First-principles data

triclinic PdGaF6 in P-1, #2 by PBEsol => Debye temperature derived from elastic moduli 344.6 K
orthorhombic ordered In0.5Al0.5P0.5As0.5 in P2221, #17 by HSE06 => Debye temperature derived from elastic moduli 349.1 K
tetragonal Mn4Fe2Pt2PdNi in I4mm, #107 by PET-OMat-S (machine-learned potential) => Debye temperature derived from elastic moduli 299.4 K
VRuCoGa in F-43m by PBEsol => Debye temperature derived from elastic moduli 382.7 K
trigonal SrPb2Te3 in P-3m1, #164 by PBEsol => Debye temperature derived from elastic moduli 184.8 K
orthorhombic MgTe in Cmc21, #36 by r2SCAN => Debye temperature derived from elastic moduli 196.0 K
monoclinic HfAu5 in C2/m, #12 by PBEsol => Debye temperature derived from elastic moduli 182.1 K
Li2TlAsSe4 in I-42m by LDA => Debye temperature derived from elastic moduli 153.2 K
orthorhombic ordered CdSe0.25Te0.75 in Amm2, #38 by PBEsol => Debye temperature derived from elastic moduli 165.3 K
tetragonal ZrMoO4 in I41/amd, #141 by PBEsol => Debye temperature derived from elastic moduli 666.1 K
In2Al2AsSb3 in P1 by PET-OMAD-S+D3(BJ) (machine-learned potential) => Debye temperature derived from elastic moduli 230.8 K
monoclinic LaY5Sb6 in C2/m, #12 by PBEsol => Debye temperature derived from elastic moduli 257.6 K
monoclinic Mg4NbSbAs6 in Cm, #8 by PET-MAD-S 1.6+D3(BJ) (machine-learned potential) => Debye temperature derived from elastic moduli 204.8 K
orthorhombic RhPt2B in Pmmn, #59 by PBEsol => Debye temperature derived from elastic moduli 262.1 K
monoclinic MgY2Zn4 in C2/m, #12 by PBEsol => Debye temperature derived from elastic moduli 322.2 K
orthorhombic WNiIrCo in Ama2, #40 by r2SCAN (remark: doubtful) => Debye temperature derived from elastic moduli 405.5 K